compound, symmetry, system, theory, result
In4AlP3Sb2, I-4m2, "Ge substituting for Sb, 1 in 6", SevenNet-l3i5+D3(BJ) (machine-learned potential), ΔE_sub 0.16 eV
Ca2TiIr3, No. 194, "substitutional Ta on the Ti site, on 1 of 6 sublattice sites", GGA-PBEsol, density of electronic states g(E) within roughly 0.4 eV on either side of the Fermi level 0.674 states/eV per atom
Zr6CoSe2, No. 157, -, r²SCAN, density of electronic states g(E) within roughly 0.4 eV on either side of the Fermi level 0.660 states/eV per atom
HfSnS2Te2, No. 156, -, rVV10, cell length a 3.868 Å; lattice parameter c 25.58 Å